wurtzite BeTe (P63mc) | r2SCAN | ordinary refractive index: 2.604 | nc: 2.639; vs experiment: BeTe (F-43m): refractive index 2.65 (at 589 nm)
Fe₃Al (triiron aluminide) (P2/m, #10) | r²SCAN with spin–orbit coupling | Al orbital moment for magnetization along [1 0 0.45]: -0.002 Bohr magnetons | Al orbital moment for magnetization along [1 0 −0.64]: -0.002 Bohr magnetons
CaPt₂Si (Pnma, #62) | r2SCAN | platinum electric field gradient (Vzz): -20.3 ×10²¹ V/m² | asymmetry parameter η of the Pt EFG tensor: 0.93
KSbB₂O₆ (Cc, #9), at 300 K | r2SCAN | percentage contribution of four-phonon processes to the scattering of heat-carrying phonons: 8 | tunnelling contribution as a percentage of thermal conductivity: 11
CsAu2AsS4 (I222) | r²SCAN+rVV10 | magnitude of e²qQ/h at the Au site: 644 MHz | frequency of the uppermost Au NQR line: 325 MHz
Cs3BP2 (C2/c), at 300 K | r²SCAN+rVV10 | anharmonic phonon linewidth as a percentage of phonon frequency (weighted by heat capacity): 5.0
EuZnGeS₄ (Fddd, #70) | r²SCAN+U | Curie temperature TC: 3.0 K | Weiss temperature θW: -3.5 K
Co₂RhIr₂ (Cmmm, #65) | r2SCAN | iridium electric field gradient (Vzz): -6.87 ×10²¹ V/m² | asymmetry parameter η of the Ir EFG tensor: 0.69 | magnitude of e²qQ/h at the Ir site: 136 MHz | frequency of the uppermost Ir NQR line: 73.0 MHz
Mg2Pt2Ge (C2/c) | r2SCAN | platinum electric field gradient (Vzz): -32.1 ×10²¹ V/m² | asymmetry parameter η of the Pt EFG tensor: 0.66
La₃IrC₄ (C2/m, #12), 193Ir Mössbauer resonance | r2SCAN | QS(Ir): -9.28 mm/s | iridium electric field gradient (Vzz): -59.7 ×10²¹ V/m² | asymmetry parameter η of the Ir EFG tensor: 0.22
MnAl₁₂ (Im-3, #204) | r2SCAN | Weiss temperature θW: -564 K | spin-wave bandwidth: 312 meV | max. magnon speed: 170 km/s
Mg₃ZnO₄ (P4/mmm, #123), Zn-site Gd | r²SCAN with HSE06 band edges (remark: 4f levels left out) | donor level (+/0) above Ev: 4.49 eV | donor level (+/0) below Ec: 0.03 eV
MnNi₆Ir₂ (P-1, #2) | r2SCAN | magnitude of e²qQ/h at the Ir site: 66.5 MHz | frequency of the uppermost Ir NQR line: 37.0 MHz
Hf₂FeRu (P4/mmm, #123) | r2SCAN | mean spins by Hirshfeld partitioning (Fe): 1.00 μB
Na3Cu2IrO6 (C2/m) | r²SCAN+U | iridium electric field gradient (Vzz): -15.3 ×10²¹ V/m² | asymmetry parameter η of the Ir EFG tensor: 0.58
Sb₂TeSe₂(0001) covered by NbGa₃(101) | r²SCAN+rVV10 | interfacial dipole: 0.03 eV